DFT results

DFT-r2SCAN run on Sn4RuMg [No. 140] finished: crystal density = 7.66 g/cm³, decomposition energy (negative if stable) = -21 meV/atom, cohesion energy = 3.65 eV atom⁻¹, N(E_F) = 0.22 per eV per atom
r²SCAN+rVV10 run on 2H-silver cobalt oxide [No. 194] finished: crystal density = 7.68 g/cm³, decomposition energy (negative if stable) = -107 meV/atom, cohesion energy = 4.50 eV atom⁻¹
r²SCAN+rVV10 run on Ba3Ag2Au3 [P-62m] finished: crystal density = 8.28 g/cm³, decomposition energy (negative if stable) = 38 meV/atom, cohesion energy = 3.61 eV atom⁻¹, N(E_F) = 0.39 per eV per atom
r²SCAN+rVV10 run on Y3LaSe4 [No. 194] finished: crystal density = 6.04 g/cm³, decomposition energy (negative if stable) = 8 meV/atom, cohesion energy = 5.59 eV atom⁻¹, N(E_F) = 0.49 per eV per atom
DFT-r2SCAN run on FeN (iron mononitride) [No. 216] finished: crystal density = 5.30 g/cm³, decomposition energy (negative if stable) = -106 meV/atom, cohesion energy = 4.88 eV atom⁻¹
DFT-r2SCAN run on Sn6SiO8 [No. 186] finished: crystal density = 5.24 g/cm³, decomposition energy (negative if stable) = 45 meV/atom, cohesion energy = 4.81 eV atom⁻¹
r²SCAN+rVV10 run on AlZn2CuS4 [No. 121] finished: crystal density = 3.87 g/cm³, decomposition energy (negative if stable) = 1 meV/atom, cohesion energy = 3.91 eV atom⁻¹
DFT-r2SCAN run on Hf4UN6 [No. 63] finished: crystal density = 12.58 g/cm³, decomposition energy (negative if stable) = 13 meV/atom, cohesion energy = 7.30 eV atom⁻¹, N(E_F) = 0.25 per eV per atom
DFT-r2SCAN run on GdVO4 (gadolinium vanadate) [No. 141] finished: crystal density = 5.48 g/cm³, decomposition energy (negative if stable) = -211 meV/atom, cohesion energy = 6.59 eV atom⁻¹ [lab value: density = 5.48 g/cm³ (zircon, single crystal)]
DFT-r2SCAN run on CoCe3C4 [No. 71] finished: crystal density = 7.55 g/cm³, decomposition energy (negative if stable) = 155 meV/atom, cohesion energy = 6.07 eV atom⁻¹, N(E_F) = 0.85 per eV per atom
DFT-r2SCAN run on Ag3PtK2 [No. 166] finished: crystal density = 7.44 g/cm³, decomposition energy (negative if stable) = 2 meV/atom, cohesion energy = 2.75 eV atom⁻¹, N(E_F) = 0.25 per eV per atom
DFT-PBEsol run on brownmillerite In2Sr2O5 finished: crystal density = 5.80 g/cm³, decomposition energy (negative if stable) = 48 meV/atom
DFT-r2SCAN run on Ni5Li2Si [No. 123] finished: crystal density = 6.24 g/cm³, decomposition energy (negative if stable) = 108 meV/atom, cohesion energy = 4.02 eV atom⁻¹, N(E_F) = 0.51 per eV per atom
DFT-r2SCAN run on NaInSe2 [R-3m] finished: crystal density = 5.12 g/cm³, decomposition energy (negative if stable) = -45 meV/atom, cohesion energy = 3.15 eV atom⁻¹
DFT-r2SCAN run on Mo12NiSi3 [Fm-3] finished: crystal density = 9.26 g/cm³, decomposition energy (negative if stable) = 19 meV/atom, cohesion energy = 5.63 eV atom⁻¹, N(E_F) = 0.40 per eV per atom
r²SCAN+rVV10 run on Ta3MnSe8 [No. 164] finished: crystal density = 7.53 g/cm³, decomposition energy (negative if stable) = 22 meV/atom, cohesion energy = 5.03 eV atom⁻¹, N(E_F) = 0.45 per eV per atom
DFT-r2SCAN run on CoTaP [No. 62] finished: crystal density = 11.97 g/cm³, decomposition energy (negative if stable) = -64 meV/atom, cohesion energy = 6.16 eV atom⁻¹, N(E_F) = 0.43 per eV per atom
DFT-r2SCAN run on Ca5Sb2Te2 [No. 64] finished: crystal density = 4.09 g/cm³, decomposition energy (negative if stable) = 29 meV/atom, cohesion energy = 3.74 eV atom⁻¹
r²SCAN+rVV10 run on SbAsTe3 [No. 11] finished: crystal density = 6.18 g/cm³, decomposition energy (negative if stable) = 14 meV/atom, cohesion energy = 2.73 eV atom⁻¹
r²SCAN+rVV10 run on GaCu3Te4 [No. 31] finished: crystal density = 6.25 g/cm³, decomposition energy (negative if stable) = 18 meV/atom, cohesion energy = 3.36 eV atom⁻¹, N(E_F) = 0.55 per eV per atom
r²SCAN+rVV10 run on Sb4Se3 [R-3m] finished: crystal density = 6.04 g/cm³, decomposition energy (negative if stable) = 21 meV/atom, cohesion energy = 2.94 eV atom⁻¹, N(E_F) = 0.02 per eV per atom
r²SCAN+rVV10 run on SnCs3Te3 [No. 15] finished: crystal density = 4.67 g/cm³, decomposition energy (negative if stable) = -102 meV/atom, cohesion energy = 2.97 eV atom⁻¹ [lab value: SnCs3Te3 (monoclinic): density = 4.695 g/cm³ (single crystal, 223 K, calculated from lattice parameters, X-ray)]
DFT-r2SCAN run on La2GaP [Cmcm] finished: crystal density = 5.48 g/cm³, decomposition energy (negative if stable) = 11 meV/atom, cohesion energy = 4.77 eV atom⁻¹, N(E_F) = 0.55 per eV per atom
DFT-r2SCAN run on chalcopyrite zinc silicon arsenide finished: crystal density = 4.71 g/cm³, decomposition energy (negative if stable) = -111 meV/atom [lab value: density = 4.7 g/cm³ (chalcopyrite)]